Calculated properties

Within r2SCAN meta-GGA, a Zn-for-Al substitution (Zn_{Al}) in tetragonal IrCuAl2 in No. 123 (6.25% Zn) is found to have a density of electronic states g(E) within roughly 0.4 eV on either side of the Fermi level of 0.249 states/eV per atom.